DFT results

ordered Mg$_{0.25}$Zn$_{0.75}$O [Cm] was studied in py-sc-fermi, on r²SCAN's energies with HSE06's band edges, where its electron chemical potential at 700 K measured from the top of the valence band equals 1.22 eV and its log₁₀ of the hole density p (cm⁻³) at 700 K equals 11.9.